Simulation summary

B3LYP-D4/C-PCM with 12 explicit outer waters run on [As(C3H2O4)(OH)2]⁻(aq), trigonal pyramidal, singlet, ligand bound by 1 carboxyl O; ligand, in any protonation state: malonate finished: mean bond length from As to the ligand's carboxyl O = 1.930 Å, mean bond length from As to hydroxide = 1.792 Å, number of hydrogen bonds donated to the outer waters = 2, number of hydrogen bonds accepted from the outer waters = 8